## Nb in Im-3m, free-standing 3.05 nm thick (110) film, 13 atomic layers, 300 K, current along [1-1-1]
RPBE on rescaled r2SCAN geometries results
remark: not checked against measurements
ballistic Landauer conductance per unit width at μ − EF = -0.2 eV: 62.3 G₀/nm
ballistic Landauer conductance per unit width at μ − EF = -0.1 eV: 62.2 G₀/nm
ballistic Landauer conductance per unit width at μ − EF = +0.1 eV: 54.0 G₀/nm
ballistic Landauer conductance per unit width at μ − EF = +0.2 eV: 50.0 G₀/nm

## 3-layer stack of InSe in AbbA CaaC AbbA stacking, sites labeled bottom to top, uppercase for anions, external vertical field D/ε0, upward taken as positive, frozen geometry, potential in the vacuum above minus that below, external linear potential removed
HSE06 on r2SCAN+rVV10 geometries results
remark: not checked against measurements
electrostatic potential step at D/ε0 = -2 V/nm: -4289.6 mV
electrostatic potential step at D/ε0 = 0 V/nm: 0.0 mV
electrostatic potential step at D/ε0 = 2 V/nm: 4289.6 mV